DFT results

## ScHfIr2 (100) (space group I4/mmm), 6.6-Å-thick slab
HSE results
E_vac − E_F: 4.32 eV